Simulation summary

- otherwise hydrogen-covered GaN(0001) surface, reaction N2H4(g) + CH3* → N2H3* + CH4(g) (exchange with a surface group; the molecule's H atom bonds to the surface group's C atom, and the rest of the molecule stays on the surface) at a surface Ga atom, three-quarters of the surface atoms H-terminated, an adjacent Ga among them, A = 1.05 nm² per cell: r2SCAN+rVV10 QTAIM (Bader) charge of the reacting Ga atom at the transition state 1.63 e, QTAIM (Bader) charge of the reacting C atom at the transition state -0.52 e, QTAIM (Bader) charge of the reacting N atom at the transition state -0.84 e, QTAIM (Bader) charge of the reacting H atom at the transition state 0.41 e